Calculated properties

HSE run on Lu₂Mg₅O₈ [No. 139] finished: theoretical smallest direct gap = 5.34 eV